Calculated properties

Crystal & Space group & Case & Functional & Remark & Result \\
\hline
trigonal RbGaSbH & P3m1 & - & r2SCAN meta-GGA & - & V/N 26.4 Å3/atom \\
orthorhombic titanium niobium germanide (TiNb$_2$Ge$_6$) & C222 & - & HSE06 hybrid DFT & - & DOS within ~0.4 eV of E$_F$ 0.248 states/eV per atom; Hill-averaged shear modulus G$_H$ 121.6 GPa; aggregate Young's modulus Y (VRH) 288.7 GPa; ν$_H$ 0.187; polycrystalline P-wave velocity 6.362 km/s; speed of sound (shear waves, polycrystal) 3.949 km/s \\
tetragonal NiBi$_4$ intermetallic & P4/nbm & - & PBEsol+DMFT & - & maximum long-time d-shell magnetic moment in the paramagnetic phase 0.047 μ_B; maximum instantaneous local moment of a d shell 0.981 μ_B; quasiparticle mass renormalization 1.105 \\
tetragonal ScHfIr$_2$ intermetallic & I4/mmm & - & optB88-vdW & - & DOS within ~0.2 eV of E$_F$ 0.504 states/eV per atom; Fermi-surface average of v$_F$ 5.267 10⁵ m/s \\
tetragonal Ta$_3$Mo intermetallic & P4/nmm & neutral tantalum monovacancy (V$_\text{Ta}$) (next to 4 Mo and 10 Ta), 32-atom simulation cell & r2SCAN meta-GGA & - & DOS within ~0.4 eV of E$_F$ 1.072 states/eV per atom \\
hexagonal RhNi$_3$ intermetallic & P6$_3$/mmc & - & r2SCAN meta-GGA & - & V/N 11.5 Å3/atom \\
CsRbO & R3m & (11-20) surface, 8.2 Å film & DFT-LDA & - & ionization potential (IP) 2.37 eV \\
Ba3Pd4Zn4 & I-43m & (100) surface, 7.9 Å film & DFT-LDA & - & DOS within ~0.2 eV of E$_F$ 0.494 states/eV per atom \\
tetragonal Ca$_4$MgAg intermetallic & P4/mmm & neutral native silver interstitial (Ag$_\text{i}$), 24-atom simulation cell & r²SCAN+SOC & - & DOS within ~0.4 eV of E$_F$ 0.800 states/eV per atom \\
monoclinic calcium gallium oxide (CaGa$_4$O$_7$) & C2/c & substitutional titanium on the calcium site (Ti$_\text{Ca}$), 1 in every 4 substituted & r²SCAN+rVV10 & doubtful: the moment doesn't fit the electron count, so bands are partly filled on this k-mesh & calculated largest energy gap near the Fermi level 3.239 eV; calculated ε(lowest unoccupied) − ε(highest occupied) 0.000 eV \\
HfTaS2Se2 & C2/m & - & MS0 & doubtful: it includes the strain energy of another functional's geometry & ΔE$_f$ -1.14 eV per atom \\
tetragonal palladium copper phosphide (Pd$_7$CuP$_2$) & I4/mmm & (100) surface, d$_{slab}$ = 7.8 Å & DFT (PBEsol) & - & surface energy σ 1.45 J m⁻² \\
tetragonal SrMgAl$_3$ intermetallic & I$\bar{4}$m2 & neutral native magnesium interstitial (Mg$_\text{i}$), 45-site supercell, all Δμ = 0 relative to the elemental phases & SCAN & doubtful: it includes the strain energy of another functional's geometry & defect formation energy 1.98 eV \\
rhombohedral Si$_6$C & R3m & neutral silicon monovacancy (V$_\text{Si}$) (site 11 of 12), 42-atom simulation cell & v2-sregTM & - & DOS within ~0.4 eV of E$_F$ 0.148 states/eV per atom \\
monoclinic strontium copper bismuth selenide (SrCuBiSe$_3$) & P2$_1$/m & (010) surface, d$_{slab}$ = 4.1 Å & DFT (PBEsol) & - & surface energy σ 0.44 J m⁻² \\
cubic Ba$_2$ScAsO$_6$ & Fm$\bar{3}$m & substitutional sulfur on the oxygen site (S$_\text{O}$), 1 in every 24 substituted & r2SCAN meta-GGA & - & substitution energy E$_{sub}$ 4.44 eV \\